DFT results

| formula | system | theory | remark | N–H bond length [Å] | shortest N-Si bond distance [Å] | length of the longest nitrogen–silicon bond [Å] |
|---|---|---|---|---|---|---|
| pristine (0001) facet of β-phase Si3N4 | surface N atom (bonded to H and 2 Si; 0.3 Å below the adsorbate-free surface's top heavy atom) beside reacted PH3 (split into PH2 (on Si) and H (on N)), adsorption density 0.67 nm⁻² | r²SCAN+rVV10 | the surface is metastable, as it has a lower form; other products may be lower | 1.02 | 1.65 | 1.77 |